Within HSE06, interstitial H near the interface of pseudomorphic Al0.5Ga0.5N on GaN(0001) (6.3 Å into the Al0.5Ga0.5N from interface 1, the Ga face, (0001), of GaN against Al0.5Ga0.5N, bonded to 1 Ga + 1 N at charge +1, bonded to 1 Al + 2 Ga at charge -1) (remark: one site in one model; its depth differs with its charge; this method missed its lab check; includes rebonding) is found to have a total mass-weighted displacement, +1/-1 of 7.6 amu^½ Å.
The etch step *Ta + *OH + HCl(g) + H2O(g) → *Ta-Cl + H2O(g) + H2O(g) (HCl turning OH into H2O, with H2O as the proton's relay) on amorphous Ta2O5 with 4.7 OH per nm² (at a site with one Ta that starts bonded to O at 1.90, O at 1.90, O at 1.90, O at 2.04, O at 2.09 and O at 2.10 Å, 1.27 nm² cell) was studied in RPBE//r2SCAN+rVV10 (remark: not checked against measurements; one patch of a glass that a learned potential made; the surface is metastable, as it has a lower form), where its energy of co-adsorption of both molecules prior to reaction (exothermic negative) equals -0.40 eV, its ΔE (separated reactants → separated products) equals 0.81 eV, its overall reaction energy at the best site identified (reactants and products both separated) equals -0.40 eV and its adsorbed product complex energy with respect to the isolated reactants equals -0.05 eV.
the reaction Ru(chd)(CO)3* → Ru(CO)3* + chd* on Al-terminated RuAl(100) precovered with 22.3 Ru per nm² (1.61 nm² cell, chd: 1,3-cyclohexadiene) was studied in r2SCAN+rVV10//rev-vdW-DF2 (remark: the same calculation in rev-vdW-DF2 missed its lab check on clean surfaces' barriers; the barrier may be too high, as the path starts above the reactants' lowest state; may include the slab's own magnetism; the program warned about an electronic state; the search may have missed a lower arrangement of the layer; the clean surface's value is doubtful; it binds differently on the clean surface), where its difference in gas-referenced transition-state energy between the covered and clean surfaces (covered − clean) equals -4.69 eV.
rutile GeO2 (P42/mnm) with Si on 4.17% of the Ge sites (1.5×10²¹ cm⁻³) (periodic array of neutral dopants, at the undoped r2SCAN lattice, no spin-orbit coupling) was studied in HSE06 on r2SCAN geometries (remark: not checked against measurements), where its impurity scattering potential for electrons (rms matrix element times cell volume) at q = 0.73 Å⁻¹ and 1.54 eV from the conduction band edge equals 41 eV Å³.
Within PBEsol on rescaled r2SCAN geometries, the bound Ar–vacancy pair, with the vacancy on the Ti site, in TiC (titanium monocarbide) in Fm-3m (remark: not checked against measurements; the lowest interstitial has a host atom off its site, which may take a high barrier to reach; the lone vacancy reconstructs, with host C displaced off the lattice sites) is found to have a log10 of the vacancy concentration per host atom required to trap 50% of the Ar at 100 °C of -52.8, a log10 of the vacancy concentration per host atom required to trap 50% of the Ar at 400 °C of -29.1 and a log10 of the vacancy concentration per host atom required to trap 50% of the Ar at 800 °C of -18.1.
Within one-shot HSE06 on r2SCAN+rVV10 orbitals and geometries, an unsupported 6-cation-layer Hf0.5Zr0.5O2 (001) slab cleaved from the tetragonal P42/nmc phase (orientation given in the axes of a 3.6 × 3.6 × 5.2 Å cell, Hf planes alternating with Zr planes, 4 H2O per surface, in-plane cell area 26 Å²) (remark: this method missed its lab check; it may have no barrier to the lower form; some molecules are loosely bound and turn easily; sensitive to the arrangement of H; only metastable; the k-mesh can miss a band edge) is found to have an E_vac − E_VBM(bulk) on the side with the higher vacuum level of 8.30 eV and an ionisation potential from the bulk valence band maximum at the lower-vacuum-level face of 8.21 eV.
the first transition state for breaking the Si-N bond of the cluster SiF3-NHSi(NH2)3 (modelling silicon nitride) by acid hydrolysis with H3O⁺ in water (3 further explicit waters, etchant at 1 mol/L, associative path; at this point: Si-O forms) was studied in B3LYP-D4/C-PCM, where its Si–N distance to the leaving group equals 1.671 Å, its imaginary frequency (absolute value) equals 74 cm^-1, its length of the forming Si–O bond equals 3.004 Å and its ∠(incoming group···central atom–leaving group) equals 70 degrees.
Within r2SCAN, an H atom (of a hydroxyl; nearest O at 0.990 and 1.58 Å; its O has Zn at 1.96 Å (which has 4 O), In at 2.12 Å (6 O)) at interstitial H (charge -1; as a hydroxyl; nearest metals In at 2.5 Å, Zn at 2.5 Å, In at 2.6 Å, In at 2.7 Å and In at 3.0 Å) in amorphous In-Zn oxide (In:Zn = 2:1) (remark: such values missed their lab check, which had only other elements; a learned potential made the glass; it may ionize in a larger cell; metals trap two of the electrons, and in HSE06 such forms are almost never as stable as charge +1) is found to have a ²H NMR quadrupolar coupling parameter C_Q of 0.209 MHz and an asymmetry parameter of the nuclear quadrupole interaction of 0.05.
Interstitial Li at the I3-type (T2) stacking fault on the (0001) plane in Si (elemental silicon) in P63/mmc (charge state +1) was studied in PBEsol on rescaled r2SCAN geometries (VASP) (remark: not checked against measurements), where its segregation energy at the most favorable site in or next to the fault (negative if bound) equals 0.015 eV.
An O atom (of a hydroxyl; neighbours In at 2.15 Å (which has 5 O), In at 2.19 Å (6 O); H at 0.972 Å; 0.97 Å from the defect) at interstitial H (charge +1; as a hydroxyl; nearest metals Zn at 2.6 Å, In at 2.6 Å, In at 2.7 Å, Ga at 3.4 Å and Ga at 3.4 Å) in amorphous InGaZnO4 generated with a cooling rate of 270 K/ps was studied in r2SCAN with a full core hole (remark: such values missed their lab check; a learned potential made the glass), where its shift in the O K-edge absorption threshold with respect to the same atom without the defect equals 2.54 eV and its O K-edge absorption centroid shift relative to the same atom without the defect equals 0.94 eV.
Within RPBE ΔSCF on r2SCAN+rVV10 geometries, a Cl atom (bonded to W, and to 2 Ru of the surface) of intact adsorbed WOCl4 on Ru(0001), with a quarter layer of O in hcp hollows (2×2) (coverage 0.99 per nm²) (remark: its lab check passed, but had no case like this; at best metastable, as a reacted form is lower) is found to have a Cl 2p3/2 binding energy (referenced to the Fermi level, calibrated to one measured line) of 198.99 eV.
C-on-O substitutional defect near the amorphous SiO2/amorphous InGaZnO4 heterointerface (z = 2.5 Å into amorphous InGaZnO4, with z = 0 at interface 2) was studied in TASK (remark: one site in one model; shallow levels aren't counted; includes a wider rearrangement of the stack; its depth differs with its charge), where its equilibrium charge state for E_F = E_VBM of a-InGaZnO4 equals 6 e and its charge state of lowest formation energy at the conduction band minimum of amorphous InGaZnO4 equals -2 e.